Computed values

When Sn-119 Mossbauer data on BaPd2Sn2 (C2/m) is calculated with r²SCAN, the δ(Sn) relative to CaSnO3 or SnO2 is 2.00 mm/s, the quadrupolar splitting for Sn is -1.21 mm/s, the zz component of the Sn electric-field-gradient tensor in its principal axis system is 14.6 ×10²¹ V/m² and the ηQ(Sn) is 0.16.
We ran r²SCAN on Sn-119 Mossbauer data on LaRhPdSnSb (P4/nmm) and found that its δ(Sn) relative to CaSnO3 or SnO2 is 1.64 mm/s, its quadrupolar splitting for Sn is 0.55 mm/s, its zz component of the Sn electric-field-gradient tensor in its principal axis system is -6.58 ×10²¹ V/m² and its ηQ(Sn) is 0.00.
When Sn-119 Mossbauer data on Ti2SnTaO8 (Cmmm) is calculated with r²SCAN, the δ(Sn) relative to CaSnO3 or SnO2 is 0.24 mm/s, the quadrupolar splitting for Sn is 0.79 mm/s, the zz component of the Sn electric-field-gradient tensor in its principal axis system is -8.83 ×10²¹ V/m² and the ηQ(Sn) is 0.71.
When Sn-119 Mossbauer data on Pd5SnSi (P4/mmm) is calculated with r²SCAN, the δ(Sn) relative to CaSnO3 or SnO2 is 1.62 mm/s, the quadrupolar splitting for Sn is 0.01 mm/s, the zz component of the Sn electric-field-gradient tensor in its principal axis system is -0.089 ×10²¹ V/m² and the ηQ(Sn) is 0.00.
We ran r²SCAN on Sn-119 Mossbauer data on La5Sn (C2/m) and found that its δ(Sn) relative to CaSnO3 or SnO2 is 1.82 mm/s, its quadrupolar splitting for Sn is -0.31 mm/s, its zz component of the Sn electric-field-gradient tensor in its principal axis system is 3.48 ×10²¹ V/m² and its ηQ(Sn) is 0.63.
We ran r²SCAN on Sn-119 Mossbauer data on wadeite-type Rb2SnSi3O9 and found that its δ(Sn) relative to CaSnO3 or SnO2 is -0.26 mm/s, its quadrupolar splitting for Sn is 0.18 mm/s, its zz component of the Sn electric-field-gradient tensor in its principal axis system is -2.22 ×10²¹ V/m² and its ηQ(Sn) is 0.00.
We ran r²SCAN+rVV10 on the 119Sn Mössbauer spectrum of Na2Mg3SnAs4 (Cm) and found that its δ(Sn) relative to CaSnO3 or SnO2 is 1.73 mm/s, its quadrupolar splitting for Sn is 0.65 mm/s, its zz component of the Sn electric-field-gradient tensor in its principal axis system is -6.98 ×10²¹ V/m² and its ηQ(Sn) is 0.92.
When Sn-119 Mossbauer data on Nb6MnSn (Pm-3) is calculated with r²SCAN, the δ(Sn) relative to CaSnO3 or SnO2 is 1.45 mm/s and the quadrupolar splitting for Sn is 0.00 mm/s.
When Sn-119 Mossbauer data on In2Sn2Bi (P-3m1) is calculated with r²SCAN+rVV10, the δ(Sn) relative to CaSnO3 or SnO2 is 2.92 mm/s and the quadrupolar splitting for Sn is 0.04 mm/s.
When Sn-119 Mossbauer data on Sc3Pt2Sn3 (P-62m) is calculated with r²SCAN, the δ(Sn) relative to CaSnO3 or SnO2 is 1.92 mm/s, the quadrupolar splitting for Sn is 0.76 mm/s, the zz component of the Sn electric-field-gradient tensor in its principal axis system is -9.11 ×10²¹ V/m² and the ηQ(Sn) is 0.06.
When Sn-119 Mossbauer data on Sr2Au3Sn (Imm2) is calculated with r²SCAN, the δ(Sn) relative to CaSnO3 or SnO2 is 2.01 mm/s, the quadrupolar splitting for Sn is -0.42 mm/s, the zz component of the Sn electric-field-gradient tensor in its principal axis system is 5.06 ×10²¹ V/m² and the ηQ(Sn) is 0.00.
We ran r²SCAN+rVV10 on Sn-119 Mossbauer data on K2SnS2 (P2_1/c) and found that its δ(Sn) relative to CaSnO3 or SnO2 is 2.63 mm/s, its quadrupolar splitting for Sn is 1.59 mm/s, its zz component of the Sn electric-field-gradient tensor in its principal axis system is -18.6 ×10²¹ V/m² and its ηQ(Sn) is 0.44.
We ran r²SCAN on Sn-119 Mossbauer data on Pt2Zn3Sn2 (P6_3/mmc) and found that its δ(Sn) relative to CaSnO3 or SnO2 is 1.78 mm/s, its quadrupolar splitting for Sn is 0.15 mm/s, its zz component of the Sn electric-field-gradient tensor in its principal axis system is -1.80 ×10²¹ V/m² and its ηQ(Sn) is 0.00.
We ran r²SCAN+rVV10 on Sn-119 Mossbauer data on Y6Sn2SbTe3 (C2/m) and found that its δ(Sn) relative to CaSnO3 or SnO2 is 1.86 mm/s, its quadrupolar splitting for Sn is -0.09 mm/s, its zz component of the Sn electric-field-gradient tensor in its principal axis system is 1.12 ×10²¹ V/m² and its ηQ(Sn) is 0.16.
When Sn-119 Mossbauer data on NiAlSn (F-43m) is calculated with r²SCAN, the δ(Sn) relative to CaSnO3 or SnO2 is 1.54 mm/s and the quadrupolar splitting for Sn is 0.00 mm/s.
We ran r²SCAN on the 119Sn Mössbauer spectrum of Ba2Sr3In5Sn (P-6m2) and found that its δ(Sn) relative to CaSnO3 or SnO2 is 1.96 mm/s, its quadrupolar splitting for Sn is -0.13 mm/s, its zz component of the Sn electric-field-gradient tensor in its principal axis system is 1.59 ×10²¹ V/m² and its ηQ(Sn) is 0.00.
We ran r²SCAN on Sn-119 Mossbauer data on Ba2Mg4In3Sn (P-4m2) and found that its δ(Sn) relative to CaSnO3 or SnO2 is 2.15 mm/s, its quadrupolar splitting for Sn is 1.33 mm/s, its zz component of the Sn electric-field-gradient tensor in its principal axis system is -16.0 ×10²¹ V/m² and its ηQ(Sn) is 0.00.
When Sn-119 Mossbauer data on RbCaSnCl5 (C2/c) is calculated with r²SCAN+rVV10, the δ(Sn) relative to CaSnO3 or SnO2 is 4.11 mm/s, the quadrupolar splitting for Sn is -0.52 mm/s, the zz component of the Sn electric-field-gradient tensor in its principal axis system is 5.72 ×10²¹ V/m² and the ηQ(Sn) is 0.79.
We ran r²SCAN on Sn-119 Mossbauer data on Sc2Pt4SnSi (Amm2) and found that its δ(Sn) relative to CaSnO3 or SnO2 is 1.58 mm/s, its quadrupolar splitting for Sn is -1.06 mm/s, its zz component of the Sn electric-field-gradient tensor in its principal axis system is 12.5 ×10²¹ V/m² and its ηQ(Sn) is 0.37.
When Sn-119 Mossbauer data on Sr5Ag2Sn (I4/mcm) is calculated with r²SCAN, the δ(Sn) relative to CaSnO3 or SnO2 is 1.90 mm/s, the quadrupolar splitting for Sn is -0.16 mm/s, the zz component of the Sn electric-field-gradient tensor in its principal axis system is 1.91 ×10²¹ V/m² and the ηQ(Sn) is 0.00.
We ran r²SCAN on the 119Sn Mössbauer spectrum of NiRhAuSn (F-43m) and found that its δ(Sn) relative to CaSnO3 or SnO2 is 1.42 mm/s and its quadrupolar splitting for Sn is 0.00 mm/s.
We ran r²SCAN on Sn-119 Mossbauer data on LaGaSn (Cc) and found that its δ(Sn) relative to CaSnO3 or SnO2 is 1.79 mm/s, its quadrupolar splitting for Sn is 0.87 mm/s, its zz component of the Sn electric-field-gradient tensor in its principal axis system is -10.3 ×10²¹ V/m² and its ηQ(Sn) is 0.36.
We ran r²SCAN on Sn-119 Mossbauer data on Ru2TaSn (I4/mmm) and found that its δ(Sn) relative to CaSnO3 or SnO2 is 1.16 mm/s, its quadrupolar splitting for Sn is 0.08 mm/s, its zz component of the Sn electric-field-gradient tensor in its principal axis system is -0.92 ×10²¹ V/m² and its ηQ(Sn) is 0.00.
We ran r²SCAN on the 119Sn Mössbauer spectrum of Mg5GaSn (P4/mmm) and found that its δ(Sn) relative to CaSnO3 or SnO2 is 1.91 mm/s, its quadrupolar splitting for Sn is 0.23 mm/s, its zz component of the Sn electric-field-gradient tensor in its principal axis system is -2.73 ×10²¹ V/m² and its ηQ(Sn) is 0.00.
We ran r²SCAN+rVV10 on the 119Sn Mössbauer spectrum of Sn2WF8 (C2/m) and found that its δ(Sn) relative to CaSnO3 or SnO2 is 3.78 mm/s, its quadrupolar splitting for Sn is 1.91 mm/s, its zz component of the Sn electric-field-gradient tensor in its principal axis system is -23.0 ×10²¹ V/m² and its ηQ(Sn) is 0.11.
We ran r²SCAN on Sn-119 Mossbauer data on Nb2AuSn (P4/mmm) and found that its δ(Sn) relative to CaSnO3 or SnO2 is 1.45 mm/s, its quadrupolar splitting for Sn is 1.18 mm/s, its zz component of the Sn electric-field-gradient tensor in its principal axis system is -14.2 ×10²¹ V/m² and its ηQ(Sn) is 0.00.
When Sn-119 Mossbauer data on RbNpSn2Br8 (P2/m) is calculated with r²SCAN, the δ(Sn) relative to CaSnO3 or SnO2 is 4.20 mm/s, the quadrupolar splitting for Sn is 0.33 mm/s, the zz component of the Sn electric-field-gradient tensor in its principal axis system is -3.56 ×10²¹ V/m² and the ηQ(Sn) is 0.83.
When the 119Sn Mössbauer spectrum of Au3In2Sn2 (C2/m) is calculated with r²SCAN, the δ(Sn) relative to CaSnO3 or SnO2 is 2.42 mm/s, the quadrupolar splitting for Sn is 1.07 mm/s, the zz component of the Sn electric-field-gradient tensor in its principal axis system is -11.7 ×10²¹ V/m² and the ηQ(Sn) is 0.79.
We ran r²SCAN on Sn-119 Mossbauer data on Mg5Ir4Sn (C2/m) and found that its δ(Sn) relative to CaSnO3 or SnO2 is 1.24 mm/s, its quadrupolar splitting for Sn is -0.76 mm/s, its zz component of the Sn electric-field-gradient tensor in its principal axis system is 8.74 ×10²¹ V/m² and its ηQ(Sn) is 0.51.
When Sn-119 Mossbauer data on SrMgCuSn2 (I-4m2) is calculated with r²SCAN, the δ(Sn) relative to CaSnO3 or SnO2 is 1.88 mm/s, the quadrupolar splitting for Sn is 1.04 mm/s, the zz component of the Sn electric-field-gradient tensor in its principal axis system is -11.2 ×10²¹ V/m² and the ηQ(Sn) is 0.89.
We ran r²SCAN on Sn-119 Mossbauer data on ordered Ba0.5Sr0.5Sn2 (F-43m) and found that its δ(Sn) relative to CaSnO3 or SnO2 is 2.45 mm/s, its quadrupolar splitting for Sn is -0.86 mm/s, its zz component of the Sn electric-field-gradient tensor in its principal axis system is 10.3 ×10²¹ V/m² and its ηQ(Sn) is 0.00.
When the 119Sn Mössbauer spectrum of Li3NpSn2S6 (C2/m) is calculated with r²SCAN, the δ(Sn) relative to CaSnO3 or SnO2 is 3.44 mm/s, the quadrupolar splitting for Sn is -0.08 mm/s, the zz component of the Sn electric-field-gradient tensor in its principal axis system is 0.90 ×10²¹ V/m² and the ηQ(Sn) is 0.39.